DFT results

When a neutral Sb vacancy (site 2 of 2) in In2Al5As5Sb2 (Cm) (42-atom cell) is calculated with AM05 (remark: doubtful: the moment doesn't fit the electron count, so bands are partly filled on this k-mesh), the total spin moment m_s of the cell is 0.863 μ_B and the largest single-site spin moment (m_max) is 0.044 μ_B.
When a Te substitutional on vanadium in barium orthovanadate (Ba3V2O8) (R-3m) (12.5% Te) is calculated with DFT-r2SCAN, the total spin moment m_s of the cell is 1 μ_B and the largest single-site spin moment (m_max) is 0.211 μ_B.
We ran vdW-DF-cx on a Ru substitutional on Bi in SrBi2O6 (P-31m) (1 in 6) and found that its total spin moment m_s of the cell is 2.992 μ_B and its largest single-site spin moment (m_max) is 1.393 μ_B.
We ran PBEsol+SOC on a neutral Ti-site vacancy in BaTiN2 (P4/nmm) (32-atom cell) and found that its total spin moment m_s of the cell is 2.087 μ_B, its largest single-site spin moment (m_max) is 0.665 μ_B and its maximum absolute local orbital moment is 0.007 μ_B.